When hcp Zn (space group P63/mmc, #194) is calculated with DFT-PBE (remark: without LO-TO splitting), the top zone-centre optical mode is 131 cm^-1. In experiments on it, the highest zone-centre phonon is 152 cm⁻¹ (hcp, 80 K, Γ3+ mode).
We ran DFT (LDA) on a free-standing 2D crystal of InGaSSe and found that its EA is 4.58 eV.
When SnWO5 (space group Pm, #6) (pressure: 16 GPa) is calculated with MACE-MPA-0 (machine-learned potential), the average volume per atom is 12.5 Å3/atom.
When ZrMo3C2N2 (space group P-3m1, #164) is calculated with DFT-PBEsol, the formation energy from the elements is -0.34 eV atom⁻¹.
We ran PBEsol+D3 on Sb2Te3 (space group R-3m) (+2% biaxial strain in the (0001) plane, other dimensions held) and found that its energy relative to the unstrained structure is 7.659 meV atom⁻¹ and its half-trace of the in-plane stress tensor (compression negative) is 2.085 GPa.
When Ge2HfTiO6 (space group P4/mmm, #123) (using the Sn2HfTiO6 cell parameters) is calculated with DFT-r2SCAN, the computed minimum direct band gap is 1.951 eV.
When PbSnO2 (space group P4mm, #99) (uniaxial strain ∥ [110]: +0.5%) is calculated with rev-vdW-DF2, the a-axis length is 3.930 Å, the cell length c is 4.923 Å, the density is 7.816 g/cm^3, the mean nearest-neighbor separation is 2.261 Å, the shortest bond length from Sn to its first coordination sphere is 2.227 Å and the maximum distance from Sn to its first-shell neighbors is 2.227 Å.
When CdMnSe2 (space group Cm, #8) (+1.6% biaxial (010) strain at constant perpendicular cell length) is calculated with DFT (LDA), the magnetic moment is 0.00 μ_B/atom.
When VBr2 (space group P-3m1, #164) (using the VI2 cell parameters) is calculated with DFT (LDA), the computed energy band gap is 0.83 eV.
We ran DFT-PBE on YHf2Ta (space group Pmm2) (-0.8% biaxial strain in the (001) plane) and found that its average volume per atom is 22.9 Å3/atom.
We ran rVV10 on Mo3CrS4Se4 (space group P3m1, #156) (uniaxial strain ∥ [11-20]: -0.8%) and found that its average volume per atom is 19.4 Å3/atom.
We ran MACE-MPA-0 (machine-learned potential) on AlNiCu (space group I4mm, #107) and found that its elastic modulus C44 is 101.8 GPa and its Hill-averaged Poisson ratio is 0.381.
We ran RPBE on alpha-Ge3N4 and found that its direction-averaged hole mass mh (harmonic mean) is 1.354 m_0.
When CdSnSe2 (space group P-6m2, #187) is calculated with rVV10, the formation energy from the elements is -0.28 eV atom⁻¹.
When EuAu2Sn (space group Fm-3m, #225) (biaxial ε∥ = +2.4%, (110) plane) is calculated with DFT-PBEsol, the density is 12.47 g/cm^3, the mean nearest-neighbor separation is 2.995 Å, the shortest bond length from Eu to its first coordination sphere is 3.049 Å, the maximum distance from Eu to its first-shell neighbors is 3.082 Å and the strain perpendicular to the (110) plane is -2.796 %.
When Mg2ZnO3 (space group I4/mmm, #139) (biaxial ε∥ = -1.6%, (001) plane) is calculated with rigid-ion Morse (force field), the average volume per atom is 9.2 Å3/atom.